Crystal	Case	Method	Remark	Result
the reaction Al(CH3CH(CH3)O)I* → AlI* + CH3CH(CH3)O* on Al-terminated Al3Ti(110)	-	r2SCAN+rVV10//rev-vdW-DF2	this method puts whole depositions too far uphill	reaction energy with each species adsorbed separately 0.55 eV
splitting of Rh(CH3)F5* into RhF5* + CH3* on the mixed aluminum/rhodium-terminated RhAl(110) surface	-	rev-vdW-DF2	this method puts whole depositions too far uphill	reaction energy with each species adsorbed separately -1.24 eV
(110) surface of molybdenum carrying 0.9 Cl per nm² on the terrace	etch step *MoCl3 + *Cl → MoCl4(g) (the Mo is an adatom, and takes Cl from the terrace), 1.12 nm² surface cell	r2SCAN+rVV10	not checked against measurements; the initial surface has a lower form; the open-shell product is less sure	ΔE_rxn (to separated products) 6.13 eV
reaction SiCl* → Cl* + Si* on Si-terminated hexagonal MoSi2(10-11)	-	optB88-vdW//rev-vdW-DF2	not checked against measurements	reaction energy with each species adsorbed separately -0.21 eV
reaction SiClOC(CH3)(CHC(CH3)(O))* → SiOC(CH3)(CHC(CH3)(O))* + Cl* on Ni/Si-terminated NiSi(010) (axes b < a < c)	-	RPBE//rev-vdW-DF2	not checked against measurements	reaction energy with each species adsorbed separately 0.01 eV
bond scission of adsorbed CH3CCHCCH that gives CH3CCH* and CHC* on the Si-terminated (111) surface of NiSi2	-	r2SCAN+rVV10//rev-vdW-DF2	not checked against measurements	reaction energy with each species adsorbed separately 1.43 eV
(2×2)-O/Ru(0001) with 1/4 ML of O at hcp sites	reaction MoF6 → MoF5* + F*, 1.01 nm² supercell	rev-vdW-DF2//r2SCAN+rVV10	not checked against measurements; a structure isn't fully relaxed	reaction energy to the adsorbed products relative to the separated reactants (annealed surface) -1.47 eV
a-SiO2 with a surface OH coverage of 4.1 per nm²	reaction [C5H13O2Si]* + Ru(tmm)(CO)3 → [C5H13O2Si]Ru(tmm)(CO)2* + CO (Ru(tmm)(CO)3 = tricarbonyl(trimethylenemethane)ruthenium) at a full inhibitor layer of trimethoxy(propyl)silane (bound by Si(nPr)(OMe)3 + H* → SiC5H13O2* + CH4O; 2.8 per nm²), 1.45 nm² supercell	ωB97M-V//r2SCAN+rVV10	not checked against measurements; one patch of a glass that a learned potential made; the separated products may be too high; the slab has a lower form	ΔE_rxn (separated reactants → separated products) 0.96 eV
reaction Ir(EtCp)(cod)* + H* → Ir(cod)* + EtCpH* on Si-terminated IrSi(011) (axes b < a < c)	EtCpH: 1-ethylcyclopentadiene, cod: 1,5-cyclooctadiene	r2SCAN+rVV10//rev-vdW-DF2	this method puts whole depositions too far uphill	reaction energy with each species adsorbed separately -2.65 eV
loss of one Cl atom from adsorbed ZnCl2 to the Ni(111) surface, leaving ZnCl* and Cl*	-	r2SCAN+rVV10//rev-vdW-DF2	this method puts whole depositions too far uphill	reaction energy with each species adsorbed separately -0.48 eV
reaction TiCl* → Ti* + Cl* on Si-terminated TiSi(210) (axes b < c < a)	-	r2SCAN+rVV10//rev-vdW-DF2	this method puts whole depositions too far uphill	reaction energy with each species adsorbed separately 1.16 eV
CH3C(CH3)NC(CH3)(O)O(a) → CH3C(CH3)N(a) + CH3C(O)O(a) on the copper (111) surface	-	rev-vdW-DF2	not checked against measurements	reaction energy with each species adsorbed separately -1.28 eV
surface reaction SiI(ads) → I(ads) + Si(ads) on Si-terminated C54-phase TiSi2(111)	-	RPBE//rev-vdW-DF2	not checked against measurements; the surface itself rearranges	reaction energy with each species adsorbed separately -0.16 eV
2×1 reconstruction of the clean Si(001) surface	reaction SiH3CH3(g) → SiH2CH3* + H* (dissociative adsorption) at facing atoms of two dimer rows (bare Si and bare Si), 2.36 nm² surface cell	HSE06-D3(BJ)//r2SCAN+rVV10	not checked against measurements; a state with two lone dangling bonds may have a lower, spin-polarized form	overall reaction energy, from the separated reactants to the product -2.15 eV
reaction of adsorbed Mo(NH)Br to form adsorbed Mo(HBr)N at the molybdenum/nitrogen-terminated (001) face of beta-phase Mo2N	-	rev-vdW-DF2	this method puts whole depositions too far uphill	reaction energy with each species adsorbed separately 2.38 eV
decomposition of chemisorbed or physisorbed Al(CH2CHCH2)Cl to surface-bound Al(CH2CHCH2) and Cl on Al/Ir-terminated IrAl(110)	-	optB88-vdW//rev-vdW-DF2	this method puts whole depositions too far uphill	reaction energy with each species adsorbed separately 0.80 eV